DFT results

Ga1 P1, Pt atom occupying a Ga lattice site, charge +1, spin 1, about Cs symmetry, nucleus: P with 4 Ga at 2.35 to 2.36 Å, 5.96 Å from the atom with the most spin, mean of 2 alike by PBEsol on HSE06 geometries (remark: the ground state is unsure; the isotropic part lacks core polarization; in a test radical the isotropic part was over 25% off the all-electron value) → isotropic ³¹P hyperfine coupling a 16.6 MHz, axial ³¹P hyperfine coupling b (A∥ = a + 2b) 7.58 MHz